DFT results

| Formula | Symmetry | Functional | Bulk modulus [GPa] | measured |
|---|---|---|---|---|
| rhombohedral titanium tin nitride (Ti$_{5}$Sn$_{2}$N$_{3}$) | R-3m | r2SCAN+rVV10 | 172 | - |
| trigonal potassium lanthanum gold antimonide (KLaAu$_{2}$Sb$_{2}$) | P-3m1 | DFT-r2SCAN | 41 | - |
| cubic CdRe$_{8}$Ce$_{8}$Ca$_{7}$H$_{48}$ | F-43m | r2SCAN+U | 74 | - |
| rhombohedral Fe$_{5}$CrP$_{6}$O$_{24}$ | R3 | r2SCAN+U | 157 | - |
| orthorhombic intermetallic MgCu$_{2}$Ga$_{3}$ | Immm | DFT-r2SCAN | 89 | - |
| tetragonal radium scandium oxide (RaSc$_{2}$O$_{2}$) | I4/mmm | r2SCAN+rVV10 | 39 | - |
| LaMn2PN | Cmcm | DFT-r2SCAN | 108 | - |
| Laves phase Bi$_{2}$Cs | - | r2SCAN+rVV10 | 32 | - |
| rhombohedral Mg$_{3}$As$_{2}$O$_{8}$ | R-3m | DFT-r2SCAN | 135 | - |
| monoclinic Ge$_{2}$IrSi$_{21}$O$_{48}$ | C2 | DFT-r2SCAN | 42 | - |
| La15Ni8O32 | Cm | DFT-r2SCAN | 149 | - |
| hcp Zn | - | DFT-r2SCAN | 80 | bulk modulus 70 GPa (hexagonal) |
| Y2Ti3O9 | Pnma | DFT-r2SCAN | 171 | - |
| tetragonal intermetallic Mn$_{3}$FeGa$_{4}$ | P4/mmm | DFT-r2SCAN | 111 | - |
| calcite LuBO$_{3}$ | R-3c | DFT-r2SCAN | 161 | - |
| Ca12OsV7O32 | P1 | DFT-r2SCAN | 92 | - |
| rhombohedral In$_{4}$CdSb$_{4}$S | R3m | r2SCAN+rVV10 | 47 | - |
| NaErP2S6 | P-1 | r2SCAN+rVV10 | 34 | - |
| trigonal strontium cadmium chloride (SrCd$_{2}$Cl$_{6}$) | P-31m | r2SCAN+rVV10 | 37 | - |
| cubic perovskite caesium cadmium fluoride | - | DFT-r2SCAN | 65 | bulk modulus 63.31 GPa (perovskite (cubic), 298 K, adiabatic, ultrasonic pulse) |
| NaIr2O6 | P-31m | DFT-r2SCAN | 65 | - |
| hexagonal InSbO$_{2}$ | P6$_{3}$/mmc | DFT-r2SCAN | 127 | - |
| orthorhombic potassium palladium telluride (K$_{2}$Pd$_{3}$Te$_{4}$) | Fmmm | r2SCAN+rVV10 | 23 | - |
| La5Te7 | C2/m | r2SCAN+rVV10 | 48 | - |
| tetragonal Sn$_{4}$In$_{7}$Cd$_{4}$CoAs$_{16}$ | I-4 | r2SCAN+rVV10 | 59 | - |
| trigonal Ca$_{3}$ZrTi$_{2}$B$_{6}$O$_{18}$ | P-3 | DFT-r2SCAN | 129 | - |
| rhombohedral cesium platinum selenide (CsPt$_{2}$Se$_{3}$) | R-3m | r2SCAN+rVV10 | 33 | - |
| CsCu5S3 | Pmma | r2SCAN+rVV10 | 47 | - |
| tetragonal intermetallic Hf$_{2}$Ni$_{2}$Pd | I4/mmm | DFT-r2SCAN | 172 | - |
| tetragonal intermetallic ScTi$_{2}$Rh$_{2}$ | I4/mmm | DFT-r2SCAN | 140 | - |
| trigonal hafnium gallium tin phosphide (Hf$_{36}$GaSn$_{18}$P$_{17}$) | P-3m1 | DFT-r2SCAN | 120 | - |
| D022 TaAl3 | I4/mmm | DFT-r2SCAN | 143 | - |